Simulation summary

A Si atom (bonded to N and 3 C; Si-N 1.72 Å, Si-C 1.85 to 1.93 Å) of intact adsorbed SiMe3(NHSiMe3) on clean (001) face of HfO₂ in the monoclinic phase (surface coverage 0.95 nm⁻²) was studied in PBEsol ΔSCF on r2SCAN+rVV10 geometries (remark: not checked against measurements; the surface is metastable, as it has a lower form; at best metastable, as a reacted form is lower; a bond of the surface opens), where its shift in Si 2p3/2 binding energy relative to Si bonded to N and 3 C in SiMe3(NHSiMe3) gas equals 0.33 eV.

Within RPBE ΔSCF on r2SCAN+rVV10 geometries, a Si atom (bonded to 4 Mo of the surface) of reacted SiI4 (split into Si (on Mo) and 4 × I (on Mo)) on adsorbate-free Mo (110) facet (surface coverage 0.89 nm⁻²) (remark: not checked against measurements; other products may be lower) is found to have a work-function-corrected Si 2p3/2 binding energy shift vs. Si with 4 bonded I neighbours in SiI₄ vapour (Φ of the adsorbate-free surface added) of -5.79 eV.

Within PBEsol ΔSCF on r2SCAN+rVV10 geometries, a Si atom (bonded to N and 3 C) of intact adsorbed SiMe3(NEt2) on adsorbate-free W (110) facet (surface coverage 0.88 nm⁻²) (remark: not checked against measurements; the hole is probably overscreened in this small cell) is found to have a core-level Si 2p3/2 binding-energy shift (relative to Si bonded to N and 3 C in gaseous SiMe3(NEt2), after adding the adsorbate-free surface's work function) of 0.33 eV.

A Si atom (in a molecule with no bond to the surface; bonded to 4 I) of intact adsorbed SiI4 on non-crystalline SiO₂ carrying 4.1 OH per nm² of surface (surface coverage 0.69 nm⁻²) was studied in PBEsol ΔSCF on r2SCAN+rVV10 geometries (remark: not checked against measurements; one small patch, and a learned potential made the glass; the surface is metastable, as it has a lower form), where its ΔBE(Si 2p3/2) vs. gas-phase SiI₄ (reference Si bonded to 4 I) equals -0.75 eV.

Within HSE06 ΔSCF on r2SCAN+rVV10 geometries, a Si atom (in C3H9Si; bonded to 3 C, and to C of the surface) of the adsorbed product of the step C-H* + SiMe3(NMe2) → C-SiMe3* + HNMe2 on fully H-terminated diamond(111), one H per top-layer C (surface coverage 1.14 nm⁻²) (remark: not checked against measurements; the product may have lower forms) is found to have a Si 2p3/2 binding energy shift with respect to Si bound to one N and 3 C in gaseous (dimethylamino)trimethylsilane of -1.37 eV.

A Si atom (in C3H9Si; bonded to 3 C, and to O of the surface) of reacted SiMe3Cl (split into C3H9Si (on O) and Cl (with no bond to the surface)) on non-crystalline Ta₂O₅ carrying 4.7 OH per nm² of surface (surface coverage 0.79 nm⁻²) was studied in PBEsol ΔSCF on r2SCAN+rVV10 geometries (remark: not checked against measurements; one small patch, and a learned potential made the glass; the surface is metastable, as it has a lower form; other products may be lower), where its Si 2p3/2 binding energy minus that of Si bonded to 3 C and one Cl in Si(CH3)3Cl gas equals -1.97 eV.

Within r2SCAN ΔSCF on r2SCAN+rVV10 geometries, a Si atom (bonded to 4 I, and to O of the surface) of intact adsorbed SiI4 on (0001) face of ruthenium with 25% of its hcp hollows filled by oxygen in a 2×2 superstructure (surface coverage 0.99 nm⁻²) (remark: not checked against measurements; at best metastable, as a reacted form is lower) is found to have a work-function-corrected Si 2p3/2 binding energy shift vs. Si with 4 bonded I neighbours in SiI₄ vapour (Φ of the adsorbate-free surface added) of -2.26 eV, a Si 2p3/2 binding-energy shift excluding final-state relaxation, with the pre-adsorption surface work function added (reference: Si bonded to 4 I in gas-phase SiI₄) of 0.50 eV and a final-state (FS) term of the Si 2p3/2 CLS (ref. Si bound to 4 I in SiI₄ gas, adsorbate-free surface WF added) of -2.76 eV.